Simulation summary

Calculations on the recoil ejection of Si from the surface of 4H-SiC(000$\bar{1}$) with each top-layer C atom saturated by one H (Si atom 1.70 Å below the topmost atom, with 4 Si-C bonds to the surface, recoil along the outward surface normal, 0.98 nm² cell, 0 K) with DFT (r2SCAN) yield a mean Si–C anchoring bond length, pre-kick of 1.88 Å.